Computed values

According to HSE06 on r2SCAN geometries, a Ga atom (bonded to 4 O; 3.18 Å from the defect) at interstitial H (charge -1; as H on metal; nearest metals Ga at 1.5 Å, Ga at 3.2 Å and In at 4.0 Å) in underdense amorphous InGaZnO4 of density 4.75 g/cm³ (remark: such values missed their lab check; a learned potential made the glass; usually not the lowest form at this charge) has a quadrupole coupling C_Q of ⁷¹Ga of -14.9 MHz.